RPBE//r2SCAN+rVV10 predicts that the etch step (*O)3Si(OH) + HF(g) + H2O(g) → (*O)2SiF(OH) + *OH + H2O(g) (HF breaking the Si-O back bond, with H2O as the proton's relay) on a-SiO₂ surface, OH coverage 4.1 nm⁻² (starting geometry around one Si atom: Si-O bonds of 1.59, 1.61, 1.64 and 1.65 Å, in a cell of 1.45 nm²) (remark: not checked against measurements; one patch of a glass that a learned potential made; one site of one small amorphous model; the surface is metastable, as it has a lower form) has a ΔE_co-ads of the two molecules prior to reaction (negative means binding) of -0.85 eV, an E_rxn, isolated reactants to isolated products of -1.06 eV, a reaction energy ΔE = E(separated products) − E(separated reactants), best site found of -1.25 eV and an energy change from the separated reactants to the products as adsorbed, desorption not included of -1.39 eV.

RPBE//r2SCAN+rVV10 predicts that the etch step (*N)2SiF2 + HF(g) + H2O(g) → (*N)SiF3 + *NH + H2O(g) (HF breaking the Si-N back bond, with H2O as the proton's relay; once the site has reacted with 1 HF) on a-Si₃N₄ with 4.3 NH₂/nm² and 4.3 NH/nm² (Si site, starting coordination 2 F (1.59, 1.61 Å) + 2 N (1.73, 1.75 Å), rupture of the 1.73 Å bond, lateral cell area 1.16 nm²) (remark: not checked against measurements; one patch of a glass that a learned potential made; one site of one small amorphous model; the surface is metastable, as it has a lower form) has a pre-reaction coadsorption energy of the two molecules (negative values indicate binding) of -0.53 eV and a reaction energy E_rxn (separated reactants to separated products, best of the sites sampled) of -1.15 eV.

r2SCAN+rVV10 predicts that the etch step (*Ge)2(*GeH)GeH + H2O(g) + H2O(g) → (*Ge)2(*GeH)Ge(OH) + H2(g) + H2O(g) (H2O replacing H, with a second H2O as the proton's relay) on (100) germanium with a 2×1 dimer reconstruction and every dimer atom singly H-terminated (1.28 nm² supercell) (remark: not checked against measurements) has a pre-reaction coadsorption energy of the two molecules (negative values indicate binding) of -0.68 eV, an E(separated products) − E(separated reactants) of -0.01 eV, an energy of reaction from infinitely separated reactants to surface-bound products prior to desorption of -0.58 eV and a total desorption energy of the two gaseous products of 0.57 eV.

HSE06-D3(BJ)//r2SCAN+rVV10 predicts that the etch step (*Ge)(*GeH)(*Si)Si(OH) + H2O(g) + H2O(g) → (*Ge)(*GeH)Si(OH)2 + *SiH + H2O(g) (H2O breaking the Si-Si back bond, with a second H2O as the proton's relay) on (100)-oriented Si₀.₅Ge₀.₅ with a 2×1 surface whose dimer atoms each carry one H (initial d(Si–O) = 1.66 Å, d(Si–Si) = 2.36 Å, d(Si–Ge) = 2.41 and 2.47 Å at the reacting Si, 2.36 Å bond cleaved, 1.22 nm² supercell) (remark: not checked against measurements; one random arrangement of the alloy) has a pre-reaction coadsorption energy of the two molecules (negative values indicate binding) of -0.90 eV, an E(separated products) − E(separated reactants) of -0.33 eV, a reaction energy E_rxn (separated reactants to separated products, best of the sites sampled) of -0.38 eV, an energy of reaction from infinitely separated reactants to surface-bound products prior to desorption of -0.72 eV and an energy required to desorb the volatile reaction product of 0.38 eV.